Computed values

Pb4SrSe5 (Immm) / r2SCAN+rVV10 shifted to the HSE06 gap / index of refraction along a at a wavelength of 589 nm 4.50 / refractive index for 589 nm light polarised parallel to the b-axis 4.95 / index of refraction for c-polarized light (589 nm) 4.30
Pt2Ta (Cmcm) / r²SCAN / perceptual lightness L* 76 / CIELAB a* -1 / CIE 1976 b* coordinate -1 / CIELAB chroma C* 2
NpLa3Sr2N6 (C2/m) / r²SCAN / per-atom electron population of the occupied Np(5f) states 3.8 / occupied Np 5f band centre relative to the VBM -1.09 eV / per-atom electron population of the occupied N(2p) states 4.1 / occupied N 2p band centre relative to the VBM -2.02 eV
Sn4Zn3PtBa2 (P-4m2) / r²SCAN / Bader volume averaged over Ba sites 27.2 Å^3 / Bader volume averaged over Pt sites 27.4 Å^3 / Bader volume averaged over Zn sites 19.5 Å^3 / Bader volume averaged over Sn sites 28.2 Å^3
C20H15N3O2 (P-1) / r2SCAN+rVV10 / nearest-neighbour H–N distance 1.02 Å / nearest-neighbour C–H distance 1.08 Å / nearest-neighbour C–O distance 1.23 Å / nearest-neighbour C–N distance 1.32 Å / C–C nearest-neighbor distance 1.37 Å
Zr3CN2 (Immm) / r²SCAN / B0 251 GPa
Sc6GeAs2S3 (C2/m) / r²SCAN / Bader volume averaged over Sc sites 11.0 Å^3 / Bader volume averaged over Ge sites 29.1 Å^3 / Bader volume averaged over As sites 28.9 Å^3 / Bader volume averaged over S sites 26.1 Å^3
TaTiGe2As2 (P4mm) / r²SCAN / absorption cross section per unit volume of a small sphere in water from 400 to 700 nm 6.6 μm²/μm³ / absorption cross section per unit volume of a small sphere in water from 700 to 1350 nm 4.3 μm²/μm³
Ba3OSe2 (C2/c) / r2SCAN+rVV10 / splitting of the top two valence bands 0.00 eV
ZrY3O (Pm-3m) / r²SCAN / perceptual lightness L* 76 / CIELAB a* 4 / CIE 1976 b* coordinate 2 / CIELAB chroma C* 5
Rh3CaC (Pm-3m) / r²SCAN / second-order elastic constant C11 321 GPa / second-order elastic constant C12 118 GPa / second-order elastic constant C44 71.0 GPa
Ag2ScCa2 (P4/mbm) / r²SCAN / interband part of Im ε(ω) at a photon energy of 3 eV 4.1 / interband part of Im ε(ω) at a photon energy of 5 eV 2.8